Computed values

Formula	Case	Functional	Remark	Isotropic ⁹¹Zr hyperfine coupling a [MHz]
m-ZrO2	H-F pair (H_i–F_i), charge +1, spin 1/2, about C1 symmetry, nucleus: Zr with 7 O at 2.05 to 2.28 Å, 4.29 Å from the atom with the most spin	r²SCAN on HSE06 geometries	the isotropic part is numerically unsure by about 3 MHz; the isotropic part lacks core polarization; in a test radical the isotropic part was over 25% off the all-electron value	-9.58